r²SCAN gives a neutral Ru antisite on the Ta site (RuTa) (next to 6 Ru and 8 Ta) in Ta2Ru (space group Cmcm, orthorhombic) (36-atom supercell, Ru-rich conditions) an energy of formation of 0.2 eV. vdW-DF-cx predicts that a neutral Si vacancy (VSi) in BaAu2GaSi (space group P4/nmm, tetragonal) (pure-element reservoirs, 30-atom supercell) (remark: doubtful: it includes the strain energy of another functional's geometry) has an energy of formation of 1.4 eV. LDA predicts that a neutral Pb vacancy (site 3 of 4) in Pb8S4Se3Te (space group P-1) (32-atom cell, from the pure elements) (remark: doubtful: it includes the strain energy of another functional's geometry) has an energy of formation of 2.6 eV. r²SCAN gives a neutral Pb antisite on the S site (PbS) (site 1 of 5) in Pb8S5Se3 (space group Pm, monoclinic) (pure-element reservoirs, 32-atom supercell) an energy of formation of 3.4 eV.